DFT results

With DFT-PBEsol, we obtain for the (112̄0) facet of MgCaTe₂ (P3m1, trigonal) (4.7 Å thin film) an ionisation energy of 5.52 eV.
With DFT-PBE, we obtain for Zr substituting for Ta in ferroelectric LiTaO3 (R3c) (1 in 8) (remark: doubtful: it includes the strain energy of another functional's geometry) an energy of substitution of 1.52 eV.
Calculations on ZnLi (Pm3̄m, cubic) with PBE+D3(BJ) yield a DOS near EF (about ±0.2 eV) of 0.304 states/eV per atom and a Fermi-surface average of vF of 10.51 10⁵ m/s.
Calculations on the (100) facet of Sn₂Na (Fmmm, orthorhombic) (11.6 Å thin film) with DFT-PBE (remark: doubtful: it includes the strain energy of another functional's geometry) yield a specific surface energy of 0.22 J/m².
Calculations on the (112̄0) facet of Al₂AsBi (R3m, rhombohedral) (8.4 Å thin film) with PBE+D3 yield an ionisation energy of 4.51 eV.
With DFT-r2SCAN, we obtain for the (0001) surface of α-quartz BeF2 (P3121) (7.0 Å film) an average nearest-neighbor distance of 1.488 Å, a separation of the film's two opposite outermost atomic planes of 6.111 Å and a shortest nearest-neighbor distance of 1.401 Å.
With PBE+D3(BJ), we obtain for an isolated sheet of SnVSSe₃ (Cm, monoclinic) (number of layers: 2) (remark: doubtful) a work function φ of 5.56 eV.
Calculations on the (100) facet of CoW₂B₂ (Immm, orthorhombic) (4.7 Å thin film) with DFT (LDA) yield a work function φ of 4.89 eV.